Computed values

dissociation of adsorbed N2H4 into adsorbed NH2NH and H on CH2CHCH2-precovered Rh(211) (2.8 CH2CHCH2 per nm²), lateral cell area: 1.07 nm² by harmonic transition-state theory on optB88-vdW//rev-vdW-DF2 (remark: the same calculation in rev-vdW-DF2 missed its lab check on clean surfaces' barriers; the layer rearranges into a higher form than its reference, and a lower one may exist) → log₁₀(k_−1/s⁻¹), reverse step, per site with θ = 1 for each reacting adsorbate, T = 300 °C 5.6